1. ordered W₀.₈Mo₀.₂N (P6̄m2), +1% uniaxial strain along [0001]: GGA-PBE DOS within ~0.2 eV of E_F 0.567 states/eV per atom